First-principles data

Within RPBE//rev-vdW-DF2, Al(N(CH3)2)2(acac) adsorbed on Al-terminated NiAl(100) (acac: acetylacetonate) (remark: the same calculation in rev-vdW-DF2 missed its lab check on binding energies) is found to have a harmonic Gibbs free energy of adsorption at 10 Pa and 200 °C of 0.12 eV, a harmonic Gibbs free energy of adsorption at 10 Pa and 300 °C of 0.48 eV and a harmonic Gibbs free energy of adsorption at 10 Pa and 400 °C of 0.84 eV.